First-principles data

[HSE06] monoclinic yttrium selenide fluoride in C2/m: mean distance from Se to its 7 nearest neighbours = 3.021 Å